Computed values

Ba₂Pt₂Al intermetallic in R-3m by r2SCAN+rVV10 => volume-normalized absorption cross section of a small nanosphere in water (400–700 nm) 24 μm²/μm³, volume-normalized absorption cross section of a small nanosphere in water (700–1350 nm) 7.1 μm²/μm³
Ca4Pd3Ag in P4/mmm by r2SCAN => volume-normalized absorption cross section of a small nanosphere in water (400–700 nm) 40 μm²/μm³, volume-normalized absorption cross section of a small nanosphere in water (700–1350 nm) 3.2 μm²/μm³
Hf2VAl3 in P63/mmc by r2SCAN => volume-normalized absorption cross section of a small nanosphere in water (400–700 nm) 13 μm²/μm³, volume-normalized absorption cross section of a small nanosphere in water (700–1350 nm) 3.4 μm²/μm³
Ag₂Zn₃Al intermetallic in C2/c by r2SCAN => volume-normalized absorption cross section of a small nanosphere in water (400–700 nm) 9.3 μm²/μm³, volume-normalized absorption cross section of a small nanosphere in water (700–1350 nm) 2.0 μm²/μm³
Ti2NiRh2 in Cmc21 by r2SCAN => volume-normalized absorption cross section of a small nanosphere in water (400–700 nm) 8.9 μm²/μm³, volume-normalized absorption cross section of a small nanosphere in water (700–1350 nm) 3.4 μm²/μm³
BaRhPdBi₂ intermetallic in P2₁/m by r2SCAN+rVV10 => volume-normalized absorption cross section of a small nanosphere in water (400–700 nm) 26 μm²/μm³, volume-normalized absorption cross section of a small nanosphere in water (700–1350 nm) 7.4 μm²/μm³
hexagonal CoS by r2SCAN => volume-normalized absorption cross section of a small nanosphere in water (400–700 nm) 21 μm²/μm³, volume-normalized absorption cross section of a small nanosphere in water (700–1350 nm) 7.3 μm²/μm³
BLa₂Ru₂Si₂ in C2/m by r2SCAN => volume-normalized absorption cross section of a small nanosphere in water (400–700 nm) 13 μm²/μm³, volume-normalized absorption cross section of a small nanosphere in water (700–1350 nm) 5.9 μm²/μm³
ScMg2Sn in P4/mmm by r2SCAN => volume-normalized absorption cross section of a small nanosphere in water (400–700 nm) 15 μm²/μm³, volume-normalized absorption cross section of a small nanosphere in water (700–1350 nm) 6.3 μm²/μm³
copper hafnium tin sulfide (CuHfSnS₄) in Imma by r2SCAN => volume-normalized absorption cross section of a small nanosphere in water (400–700 nm) 11 μm²/μm³, volume-normalized absorption cross section of a small nanosphere in water (700–1350 nm) 3.3 μm²/μm³
NiPdIn₂ intermetallic in Fm-3m by r2SCAN => volume-normalized absorption cross section of a small nanosphere in water (400–700 nm) 20 μm²/μm³, volume-normalized absorption cross section of a small nanosphere in water (700–1350 nm) 10 μm²/μm³
Y2PdPt4Si3 in P-4m2 by r2SCAN => volume-normalized absorption cross section of a small nanosphere in water (400–700 nm) 22 μm²/μm³, volume-normalized absorption cross section of a small nanosphere in water (700–1350 nm) 6.3 μm²/μm³